{"compound": "SiF3-SiH3 + HO2⁻ reaction in water (Si–Si bond oxidation, silicon cluster model)", "system": "3 further explicit waters, etchant at 1 mol/L, multistep oxidation", "method": "LC-ωPBE-D3(BJ)/SMD//B3LYP-D4", "remark": "this method missed its lab check", "Gibbs energy of the fourth transition state relative to the separated reactants (Si-O forms, Si-Si breaks, O-O breaks and H transfer, 25 °C) [kJ/mol]": 7.1}
{"compound": "gas-phase dissociation Ni(OH)(hfac) → Ni(hfac) + OH", "system": "hfac: hexafluoroacetylacetonato", "method": "PBE0-D3(BJ)//ωB97X-D3(BJ)", "remark": "not checked against measurements", "bond dissociation energy at 0 K [eV]": 3.34}
{"compound": "formation of AlH(CH3)* and CH3* from AlH(CH3)2* on the Al/Ir-terminated (110) facet of IrAl already carrying 15.6 Ir adatoms per nm²", "system": "1.02 nm² cell", "method": "harmonic transition-state theory on rev-vdW-DF2", "remark": "this method missed its lab check on clean surfaces' barriers; a bond is so stretched that an adsorbate may be little more than its pieces; a pose with a barely broken bond is lower; an adsorbed state may be short-lived; it may split as it lands; further bonds break past the saddle", "log10 of the forward rate constant in s⁻¹ (200 °C)": 9.4, "log10 of the forward rate constant in s⁻¹ (300 °C)": 10.0, "log10 of the forward rate constant in s⁻¹ (400 °C)": 10.4}
{"compound": "Fe at the Mo Σ3 (112) symmetric tilt GB with [1-10] tilt axis (bcc)", "system": "one solute atom per 0.73 nm²", "method": "DFT-r2SCAN", "remark": "this method missed its lab check", "segregation energy from a substitutional site in bulk Mo (negative if bound) (most stable site) [eV]": -0.13}
{"compound": "C substituting for O, with H added, near the a-HfO2/a-InGaZn4O7 interface", "system": "0.2 Å into the amorphous HfO2 from interface 1", "method": "HISS", "remark": "one site in one model; a metastable level in HSE06; the glass itself may hold the carrier; the passivant doesn't stay bonded at the defect; includes a wider rearrangement of the stack; the same calculation in HSE06 missed its lab check", "transition level above valence band of amorphous InGaZn4O7 (+4/+3) [eV]": 3.04, "transition level above valence band of amorphous InGaZn4O7 (+2/+1) [eV]": 3.05}
{"compound": "amorphous gallium-zinc oxide (1:2 Ga:Zn)", "system": "Zn atom (bonded to 4 O; 3.48 Å from the defect) at an O vacancy (charge 0; the missing O was bonded to 1 Ga and 2 Zn; nearest metals Ga at 1.5 Å, Zn at 1.5 Å, Zn at 2.1 Å, Ga at 3.2 Å and Zn at 3.4 Å)", "method": "HSE06 on r2SCAN geometries", "remark": "such values missed their lab check; a learned potential made the glass", "quadrupole coupling C_Q of ⁶⁷Zn [MHz]": 13.6}
{"compound": "the gas-phase dissociative electron attachment e⁻ + PMe2(SiMe3) → PMe(SiMe3)⁻ + CH3", "method": "B2GP-PLYP-D3(BJ)//ωB97X-D3(BJ)", "remark": "not checked against measurements", "thermochemical threshold energy at 0 K [eV]": 1.68}
{"compound": "aqueous cleavage of the Si-Ge bond of SiH-Ge at a corner of a ten-atom cage cut from silicon and capped with H, as on a (111) face, with Si elsewhere (a cluster model of SiGe) by HF2⁻", "system": "3 further explicit waters, etchant at 1 mol/L, associative path", "method": "B3LYP-D4/C-PCM", "remark": "this method missed its lab check; rough, as its top isn't a saddle; ωB97M-V's barriers for Ge and SiGe are far above those from measured etch rates", "Gibbs energy rise at 25 °C (between the two points that set ωB97M-V's barrier) [kJ/mol]": 112.7}
{"compound": "Al diffusion along the Σ5 (210)[001] symmetric tilt grain boundary in fcc Rh", "method": "RPBE", "remark": "the same calculation in r2SCAN missed its lab check", "activation energy including any defect formation (along [001]) [eV]": 1.60, "activation energy including any defect formation (along [1-20]) [eV]": 2.08, "activation energy in the easiest direction minus the bulk's [eV]": -1.61, "activation energy in the easiest direction minus the bulk's, plus the segregation energy [eV]": -1.88}
{"compound": "reactant complex of the gas-phase abstraction Ni(EtCp)2 + CH3 → Ni(cyclo[C(CH2CH2)CHCHCHCH])(EtCp) + CH4", "system": "doublet", "method": "r2SCAN-D4//ωB97X-D3(BJ)", "remark": "not checked against measurements", "enthalpy at 298 K relative to the separated reactants [kJ/mol]": -70.2}
{"compound": "sapphire (Al2O3)", "system": "C_Al-v_Al associate, charge +2, spin 2, about C1 symmetry, nucleus: C with 3 O at 1.28 to 1.29 Å, part of the defect, 6.86 Å from the atom with the most spin", "method": "PBEsol on HSE06 geometries", "remark": "the ground state is unsure", "isotropic ¹³C hyperfine coupling a [MHz]": -0.08, "axial ¹³C hyperfine coupling b (A∥ = a + 2b) [MHz]": 0.17, "net spin on the atom (in its Voronoi cell) [electrons]": -0.001}
{"compound": "bare, unpassivated (100) TiN", "system": "C atom (in C2H5Zn; bonded to 3 H and C) of the adsorbed product of the step ZnEt2 → ZnEt* + Et*, coverage 0.86 per nm²", "method": "r2SCAN on r2SCAN+rVV10 geometries", "remark": "the product may have lower forms", "Bader charge of C (ground state) [e]": 0.08, "Bader charge of C (with the core hole, counting its charge) [e]": -1.06, "adsorbate's gain of Bader electrons with the core hole (which overstates the charge transfer)": 0.57}
{"compound": "MoP", "space_group": "P-6m2", "system": "Sn on Mo's site", "method": "DFT-r2SCAN", "Bader charge of Sn [e]": 0.95, "magnetic moment of Sn [μB]": 0, "relaxation volume [Å³]": 11.1, "shortest Sn-P distance [Å]": 2.61, "shortest Sn-Mo distance [Å]": 3.20}
{"compound": "m-HfO2", "system": "Zr_Hf-O_i associate, charge +1, spin 1/2, about C1 symmetry, nucleus: O with 1 O at 1.37 Å, 2 Hf at 2.17 to 2.34 Å and 1 Zr at 2.29 Å, 1.37 Å from the atom with the most spin", "method": "PBEsol on HSE06 geometries", "remark": "this charge is never the stable one", "isotropic ¹⁷O hyperfine coupling a [MHz]": -9.11, "axial ¹⁷O hyperfine coupling b (A∥ = a + 2b) [MHz]": -27.2, "quadrupole coupling eQVzz/h of ¹⁷O [MHz]": -14.4, "net spin on the atom (in its Voronoi cell) [electrons]": 0.146}
{"compound": "Ni3Si", "space_group": "No. 221", "system": "mode I cleavage on (100), L12 structure, cut between atomic planes 1.73 Å apart, with Ni and Si outermost on one side and Ni on the other", "method": "DFT-r2SCAN", "remark": "not checked against measurements; r2SCAN probably overstates the clean faces' magnetism", "relaxed work of separation (both faces together, in the 1×1 cell) [J/m²]": 5.33, "rigid work of separation (both faces together, unrelaxed) [J/m²]": 5.54, "peak traction (in rigid separation) [GPa]": 38.9, "opening at the peak traction [Å]": 0.51, "rigid work of separation per broken bond [eV]": 0.52}
{"compound": "the reaction Si3H8* → SiH3SiH2* + SiH3* on Ru/Si-terminated CsCl-type RuSi(110) precovered with 3.1 PF3 per nm²", "system": "0.97 nm² cell", "method": "harmonic transition-state theory on r2SCAN+rVV10//rev-vdW-DF2", "remark": "the same calculation in rev-vdW-DF2 missed its lab check on clean surfaces' barriers; an adsorbate has partly split; it may split as it lands; the saddle has no imaginary mode on a rigid slab; the barrier may be too low, as DFT didn't follow the whole path", "log10 of the forward rate constant in s⁻¹ (200 °C)": 0.7, "log10 of the forward rate constant in s⁻¹ (300 °C)": 2.7, "log10 of the forward rate constant in s⁻¹ (400 °C)": 4.2}